Simulation summary

| Formula | Symmetry | Case | Method | Calculated band-gap energy [eV] |
|---|---|---|---|---|
| Ir₂Pt | I4/mmm | - | HSE06 | 0.0 |
| half-Heusler YPdSb | - | - | GW (G₀W₀@HSE06) | 0.6 |
| L21 ScCo₂Sn | - | +3% biaxial strain in the (001) plane, other dimensions held | LDA | 0.0 |
| Ag₅Sn | R32 | +1.2% biaxial strain in the (10-10) plane | r2SCAN+D3(BJ)-ATM | 0.0 |